DFT results

| formula | system | theory | remark | E$_{surf}$ (mean of both faces, relative to the equally strained crystal) [J m⁻²] | total energy minus that of the strain-free bulk P21/c structure [meV per cation] | parent-crystal energy at the film's strain, referenced to the bulk monoclinic P21/c phase at zero strain [meV per cation] | absolute value of the vacuum-level discontinuity across the film [eV] |
|---|---|---|---|---|---|---|---|
| free-standing (011) slab of monoclinic (P21/c) ZrO$_2$ with 8 cation layers | +3% equibiaxial strain, adsorbate-free | HSE06 on r2SCAN+rVV10 geometries | not checked against measurements | 1.4 | 477.0 | 53.0 | 0.00 |